Calculated properties

reaction 5 MoOCl4(g) + 13/3 Si3H8(g) → Mo5Si3(s) + 5 SiCl4(g) + 5 SiO(g) + 52/3 H2(g) / RPBE//rev-vdW-DF2 (remark: this method missed its lab check, putting depositions too far uphill) / reaction energy (electronic): -7.52 eV / ΔG_rxn (200 °C, each gas at 1 bar): -17.49 eV / ΔG_rxn (300 °C, each gas at 1 bar): -19.37 eV / ΔG_rxn (400 °C, each gas at 1 bar): -21.25 eV
reaction ZrCpCl3(g) + Si2H6(g) → ZrSi2(s) + CpH(g) + H2(g) + 3 HCl(g) / rev-vdW-DF2 (remark: this method missed its lab check, putting depositions too far uphill) / reaction energy (electronic): 3.05 eV / ΔG_rxn (200 °C, each gas at 1 bar): 1.38 eV / ΔG_rxn (300 °C, each gas at 1 bar): 1.05 eV / ΔG_rxn (400 °C, each gas at 1 bar): 0.72 eV
reaction Mo((CH3)3CN)2(N(CH3)2)2(g) → Mo(s) + 4/3 (CH3)3CNH2(g) + 2/3 CH3C(CH2)CH3(g) + 2 CH3NCH2(g) + 1/3 N2(g) / RPBE//rev-vdW-DF2 (remark: this method missed its lab check, putting depositions too far uphill) / reaction energy (electronic): 1.07 eV / ΔG_rxn (200 °C, each gas at 1 bar): -1.62 eV / ΔG_rxn (300 °C, each gas at 1 bar): -2.14 eV / ΔG_rxn (400 °C, each gas at 1 bar): -2.65 eV
the reaction Cu(hfac)(cod)(g) + 2 Al(CH3)3(g) → CuAl2(s) + cod(g) + CHCCHCCF2(g) + 2 HCHO(g) + 4 CH3F(g) + 1/2 H2(g), cod: 1,5-cyclooctadiene, hfac: hexafluoroacetylacetonate / optB88-vdW//rev-vdW-DF2 (remark: this method missed its lab check, putting depositions too far uphill) / reaction energy (electronic): 6.27 eV / ΔG_rxn (200 °C, each gas at 1 bar): 2.25 eV / ΔG_rxn (300 °C, each gas at 1 bar): 1.47 eV / ΔG_rxn (400 °C, each gas at 1 bar): 0.70 eV
reaction Mo((CH3)3CN)2(N(CH3)2)2(g) + Si2H6(g) → MoSi2(s) + 2 (CH3)3CNH2(g) + 2 CH3NCH2(g) + 2 H2(g) / RPBE//rev-vdW-DF2 (remark: this method missed its lab check, putting depositions too far uphill) / reaction energy (electronic): -1.21 eV / ΔG_rxn (200 °C, each gas at 1 bar): -3.70 eV / ΔG_rxn (300 °C, each gas at 1 bar): -4.21 eV / ΔG_rxn (400 °C, each gas at 1 bar): -4.71 eV
reaction Co(CH2CHCH2)(CO)3(g) + 2 SiH3N(CH3)2(g) → CoSi2(s) + CH3CHCH2(g) + 2 CH3NCH2(g) + 3 CO(g) + 7/2 H2(g) / rev-vdW-DF2 (remark: this method missed its lab check, putting depositions too far uphill) / reaction energy (electronic): 3.21 eV / ΔG_rxn (200 °C, each gas at 1 bar): -1.40 eV / ΔG_rxn (300 °C, each gas at 1 bar): -2.25 eV / ΔG_rxn (400 °C, each gas at 1 bar): -3.09 eV
reaction Pt(CH3)3Cp(g) + CH3CH2I(g) + 2 H2(g) → Pt(s) + CpH(g) + C2H4(g) + 3 CH4(g) + HI(g) / optB88-vdW//rev-vdW-DF2 (remark: this method missed its lab check, putting depositions too far uphill) / reaction energy (electronic): -2.22 eV / ΔG_rxn (200 °C, each gas at 1 bar): -3.43 eV / ΔG_rxn (300 °C, each gas at 1 bar): -3.69 eV / ΔG_rxn (400 °C, each gas at 1 bar): -3.93 eV
the reaction W((CH3)3CN)2(N(CH3)2)2(g) + 2 NH3(g) → W(s) + 3 HN(CH3)2(g) + 3 CH3NCH2(g) / r2SCAN+rVV10//rev-vdW-DF2 (remark: this method missed its lab check, putting depositions too far uphill) / reaction energy (electronic): 5.21 eV / ΔG_rxn (200 °C, each gas at 1 bar): 2.54 eV / ΔG_rxn (300 °C, each gas at 1 bar): 2.04 eV / ΔG_rxn (400 °C, each gas at 1 bar): 1.54 eV
reaction 1/2 [Cu(iPr-amd)]2(g) + 7/6 AlI3(g) → Cu(s) + 7/6 AlI(g) + CH3CH(CH3)NCHCH3(g) + 2/3 CH2CCH2(g) + HCN(g) + 7/3 HI(g), iPr-amd: N,N'-diisopropylacetamidinate / optB88-vdW//rev-vdW-DF2 (remark: this method missed its lab check, putting depositions too far uphill) / reaction energy (electronic): 7.26 eV / ΔG_rxn (200 °C, each gas at 1 bar): 3.27 eV / ΔG_rxn (300 °C, each gas at 1 bar): 2.55 eV / ΔG_rxn (400 °C, each gas at 1 bar): 1.84 eV
reaction 2 Ni(PF3)4(g) + 9/4 [AlH(CH3)2]2(g) → Ni2Al3(s) + 3/2 Al(CH3)3(g) + 8 PF3(g) + 9/2 CH4(g) / optB88-vdW//rev-vdW-DF2 (remark: this method missed its lab check, putting depositions too far uphill) / reaction energy (electronic): -0.43 eV / ΔG_rxn (200 °C, each gas at 1 bar): -7.27 eV / ΔG_rxn (300 °C, each gas at 1 bar): -8.63 eV / ΔG_rxn (400 °C, each gas at 1 bar): -9.96 eV
reaction Co(Me-amd)2(g) + 5/7 Si2H6(g) → Co(s) + 10/7 [CH3][N]1[SiH]2[N]([CH3])[C]12[CH3](g) + 8/7 CH2NH(g) + 8/7 CH4(g), Me-amd: N,N'-dimethylacetamidinate / rev-vdW-DF2 (remark: this method missed its lab check, putting depositions too far uphill) / reaction energy (electronic): -0.30 eV / ΔG_rxn (200 °C, each gas at 1 bar): -1.62 eV / ΔG_rxn (300 °C, each gas at 1 bar): -1.90 eV / ΔG_rxn (400 °C, each gas at 1 bar): -2.18 eV
reaction TiCl4(g) + 2 (CH3)3CNH2(g) → TiN(s) + CH3C(CH2)CH3(g) + CH3C(CH3)NH(g) + CH3(g) + 4 HCl(g) / optB88-vdW//rev-vdW-DF2 (remark: this method missed its lab check, putting depositions too far uphill) / reaction energy (electronic): 5.53 eV / ΔG_rxn (200 °C, each gas at 1 bar): 2.07 eV / ΔG_rxn (300 °C, each gas at 1 bar): 1.49 eV / ΔG_rxn (400 °C, each gas at 1 bar): 0.91 eV
the reaction MoH2Cp2(g) + 7 NH3(g) → MoN(s) + 2 C2H2(g) + 6 HCN(g) + 23/2 H2(g) / rev-vdW-DF2 (remark: this method missed its lab check, putting depositions too far uphill) / reaction energy (electronic): 16.18 eV / ΔG_rxn (200 °C, each gas at 1 bar): 6.05 eV / ΔG_rxn (300 °C, each gas at 1 bar): 4.48 eV / ΔG_rxn (400 °C, each gas at 1 bar): 2.89 eV
reaction RuCl4(g) + 2 [Al(CH3)2Cl]2(g) → Ru(s) + 4 Al(CH3)Cl2(g) + 4 CH3(g) / rev-vdW-DF2 (remark: this method missed its lab check, putting depositions too far uphill) / reaction energy (electronic): 3.77 eV / ΔG_rxn (200 °C, each gas at 1 bar): -0.38 eV / ΔG_rxn (300 °C, each gas at 1 bar): -1.14 eV / ΔG_rxn (400 °C, each gas at 1 bar): -1.90 eV